DFT results

When a neutral Pt vacancy defect (VPt) in PtSeTe (space group P3m1, #156) (27-atom cell, chemical potentials of the pure elements) is calculated with PBE (remark: doubtful: it includes the strain energy of another functional's geometry), the formation energy is 1.68 eV.

When the neutral B interstitial (Bᵢ) in elemental ruthenium (36-atom cell, chemical potentials of the pure elements) is calculated with PET-OMAD-S (machine-learned potential), the formation energy is 1.45 eV.

When a neutral Li vacancy in a sheet of LiOH (24-atom cell, from the pure elements) is calculated with r2SCAN, the formation energy is 5.51 eV.

When a neutral S vacancy defect (VS) (5-fold site) in PbSnS₂ (lead tin sulfide) (space group Amm2, #38) (24-atom cell, chemical potentials of the pure elements) is calculated with LDA, the formation energy is 2.20 eV.

When a neutral H interstitial in Al (space group Fm-3m) (27-atom cell, from the pure elements) is calculated with LAK (remark: doubtful: it includes the strain energy of another functional's geometry), the formation energy is 0.91 eV.

We ran LDA on a neutral Sn vacancy defect (VSn) in TiSnSe₄ (titanium tin selenide) (space group P3̄m1, #164) (24-atom cell, chemical potentials of the pure elements) (remark: doubtful: it includes the strain energy of another functional's geometry) and found that its formation energy is 3.75 eV.

We ran PET-OMat-S+D3(BJ) (machine-learned potential) on a neutral As vacancy defect (VAs) (next to 2 Al and 2 Ga) in ordered Ga₀.₂Al₀.₈As (space group Imm2, #44) (30-atom cell, chemical potentials of the pure elements) and found that its formation energy is 3.43 eV.

When the neutral Ta self-interstitial (Taᵢ) in Ba₂LaTaO₆ (barium lanthanum tantalum oxide) (space group C2/m, #12) (30-atom cell, chemical potentials of the pure elements) is calculated with PBE (remark: doubtful: it includes the strain energy of another functional's geometry), the formation energy is 7.60 eV.

When a neutral Te-on-Bi antisite (site 1 of 2) in BiSbTe3 (space group Pmc21) (40-atom cell, from the pure elements) is calculated with r2SCAN+D4 (remark: doubtful: it includes the strain energy of another functional's geometry), the formation energy is 1.28 eV.

We ran PET-OMat-S (machine-learned potential) on a neutral W vacancy defect (VW) (site 2 of 2) in a sheet of W₂MoS₆ (tungsten molybdenum sulfide) (27-atom cell, chemical potentials of the pure elements) and found that its formation energy is 6.07 eV.

When a neutral N vacancy defect (VN) (site 1 of 2) in Sc₂InN₃ (scandium indium nitride) (space group Immm, #71) (30-atom supercell under +2.4% (001) biaxial strain ({110} of the parent cubic lattice), pure-element chemical potentials) is calculated with PBE (remark: doubtful: it includes the strain energy of another functional's geometry), the formation energy is 2.92 eV.

We ran PET-OMat-S (machine-learned potential) on a neutral Si vacancy defect (VSi) (site 2 of 2) in PtPdSi₂ (platinum palladium silicide) (space group Pmn2₁, #31) (32-atom cell, chemical potentials of the pure elements) and found that its formation energy is 1.00 eV.

We ran PET-OMat-S+D3(BJ) (machine-learned potential) on a neutral Te antisite on the Cu site (TeCu) in ordered Rb₀.₅Li₀.₅CuTe (space group P3̄m1, #164) (24-atom cell, chemical potentials of the pure elements) and found that its formation energy is 1.48 eV.

We ran LDA on a neutral Bi antisite on the Te site (BiTe) (next to 3 Bi) in MnBi₂Te₄ (manganese bismuth telluride) (space group R3̄m, #166) (28-atom cell, chemical potentials of the pure elements) (remark: doubtful: it includes the strain energy of another functional's geometry) and found that its formation energy is 0.47 eV.

We ran vdW-DF-C09 on a neutral C vacancy in antiperovskite Sc3AlC (space group Pm-3m) (40-atom cell, from the pure elements) (remark: doubtful: it includes the strain energy of another functional's geometry) and found that its formation energy is 2.03 eV.

When a neutral As-on-In antisite (next to 4 As) in In2SbAs (space group P-4m2) (32-atom cell, from the pure elements) is calculated with PET-MAD-S 1.6 (machine-learned potential), the formation energy is 1.89 eV.